(010) MgSn2Sb2 surface in No. 36, 8.6 Å thick film
functional: r2SCAN meta-GGA
ionization potential: 4.47 eV

LiH2N, Ni-for-Li substitution (Ni_Li) in a sheet, 8.33% Ni substitution
functional: DFT (PBEsol)
remark: doubtful
ionization potential: 2.79 eV

(10-11) hexalithium uranate surface in No. 166, 15.5 Å thick film
functional: r²SCAN+SOC
ionization potential: 4.65 eV

(001) BaAg2GeS4 surface in No. 23, 15.9 Å thick film
functional: HSE12
ionization potential: 5.76 eV

CaWO4 in I41/a, (101) surface, 14.2 Å film
functional: WC
ionization potential: 6.07 eV

anatase HfO2 in I41/amd, (110) surface, 8.4 Å film
functional: HSE06@PBE
ionization potential: 7.56 eV

TaVO5 in P4/n, (100) surface, 13.6 Å film
functional: MS1
ionization potential: 7.57 eV

(001) CaZnSn surface in No. 62, 4.0 Å thick film
functional: AM05
ionization potential: 2.35 eV

ordered WSe0.5Te1.5 in No. 26, 2D sheet, number of layers: 1
functional: rVV10
remark: doubtful
ionization potential: 4.75 eV

ordered W0.5Mo0.5S2, 2D sheet
functional: HSEsol
ionization potential: 6.27 eV

(11-20) Rb2K2BeAs2 surface in No. 166, 11.4 Å thick film
functional: HSE06 hybrid DFT
ionization potential: 2.85 eV

Y2PbTe4 in C2/m, (001) surface, 6.8 Å film
functional: HSE06 hybrid DFT
ionization potential: 5.87 eV

(010) PbN3Br surface in No. 62, 8.4 Å thick film
functional: HISS
ionization potential: 7.05 eV

(010) Pb4SnS3Se2 surface in No. 8, 6.3 Å thick film
functional: r2SCAN meta-GGA
ionization potential: 4.50 eV

AlSb in P42/mnm, (001) surface, 10.9 Å film
functional: r²SCAN+D3(BJ)
ionization potential: 5.02 eV
lab value: AlSb (phase not stated): ionisation energy = 5.22 eV (photothreshold)

magnesium telluride, (010) thin film, approx. thickness 14 Å, Se instead of the outermost Te
functional: HSE06 hybrid DFT
ionization potential: 6.13 eV

(001) zinc dioxide surface in No. 205, 9.8 Å thick film
functional: WC
ionization potential: 5.20 eV

(100) Ca2Zr3O8 surface in No. 12, 10.5 Å thick film
functional: HSE06 hybrid DFT
ionization potential: 5.30 eV

(010) GaAl4PAs4 surface in No. 8, 6.0 Å thick film
functional: HISS
ionization potential: 6.04 eV

(010) ordered Mg0.5Hg0.5Se surface in No. 8, 4.3 Å thick film
functional: DFT (PBEsol)
ionization potential: 5.86 eV

(010) Ga3Al2As4Sb surface in No. 8, 8.2 Å thick film
functional: r2SCAN meta-GGA
ionization potential: 5.26 eV

ZnSiO3 in Pnma, (001) surface, 9.6 Å film
functional: r2SCAN meta-GGA
ionization potential: 7.09 eV

Li2ZrO3 in Cmmm, (100) surface, 8.4 Å film
functional: r²SCAN+rVV10
ionization potential: 5.98 eV

(110) GaAlNAs surface in No. 31, 12.6 Å thick film
functional: r2SCAN meta-GGA
ionization potential: 5.62 eV